Calculated properties

## a 3-layer stack of WS2 in AbA BcB CaC stacking, sites lettered from the bottom, anions in capitals, in an applied vertical field D/ε0, positive upward, atoms held fixed, steps are vacuum above minus below, without the applied field's own drop
rev-vdW-DF2 results
remark: not checked against measurements
electrostatic potential difference at -2 V/nm (above minus below, excluding the applied field's own drop): -3240.8 mV
electrostatic potential difference at -1 V/nm (above minus below, excluding the applied field's own drop): -1681.3 mV
electrostatic potential difference at -0.4 V/nm (above minus below, excluding the applied field's own drop): -745.9 mV
electrostatic potential difference at 0 V/nm (above minus below, excluding the applied field's own drop): -122.2 mV
electrostatic potential difference at 0.4 V/nm (above minus below, excluding the applied field's own drop): 501.5 mV
electrostatic potential difference at 1 V/nm (above minus below, excluding the applied field's own drop): 1436.8 mV

## 1L-MoSe2 on 1L-WSe2 (R-type, AbA BcB), sites lettered from the bottom, anions in capitals, strained to a common lattice, in an applied vertical field D/ε0, positive upward, atoms held fixed, steps are vacuum above minus below, without the applied field's own drop
r2SCAN+rVV10 results
remark: not checked against measurements
electrostatic potential difference at -2 V/nm (above minus below, excluding the applied field's own drop): -2303.7 mV
electrostatic potential difference at -1 V/nm (above minus below, excluding the applied field's own drop): -1193.1 mV
electrostatic potential difference at -0.4 V/nm (above minus below, excluding the applied field's own drop): -526.8 mV
electrostatic potential difference at 0 V/nm (above minus below, excluding the applied field's own drop): -83.0 mV
electrostatic potential difference at 0.4 V/nm (above minus below, excluding the applied field's own drop): 360.9 mV
electrostatic potential difference at 1 V/nm (above minus below, excluding the applied field's own drop): 1026.7 mV

## 3-layer stack of BN in Ab Bc Ab stacking, stacking listed bottom to top, anions in uppercase, under an out-of-plane electric field D/ε0, positive pointing up, fixed atomic positions, step = top minus bottom vacuum potential, excluding the drop of the applied field itself
LDA results
remark: not checked against measurements
electrostatic potential difference at -2 V/nm (above minus below, excluding the applied field's own drop): -1249.6 mV
electrostatic potential difference at -1 V/nm (above minus below, excluding the applied field's own drop): -624.9 mV
electrostatic potential difference at -0.4 V/nm (above minus below, excluding the applied field's own drop): -250.0 mV
electrostatic potential difference at 0 V/nm (above minus below, excluding the applied field's own drop): 0.0 mV
electrostatic potential difference at 0.4 V/nm (above minus below, excluding the applied field's own drop): 250.0 mV
electrostatic potential difference at 1 V/nm (above minus below, excluding the applied field's own drop): 624.9 mV